DFT results

Compound  Case  Method  Remark  Arrhenius activation energy of molecular desorption (250 °C) [eV]  Log10 of the rate constant of molecular desorption in s⁻¹ (150 °C)  Log10 of the rate constant of molecular desorption in s⁻¹ (250 °C)  Log10 of the rate constant of molecular desorption in s⁻¹ (350 °C)  Log10 of the rate constant of molecular desorption in s⁻¹ (450 °C)
amorphous SiO2 with 4.1 OH per nm²  methoxo(methyl)bis(methylcyclopentadienyl)hafnium adsorbed, 1.45 nm² cell  transition-state theory on optB88-vdW//r2SCAN+rVV10  not checked against measurements; one patch of a glass that a learned potential made; the reference surface relaxed to a lower form; the slab has a lower form  1.75  -0.9  3.1  5.8  7.7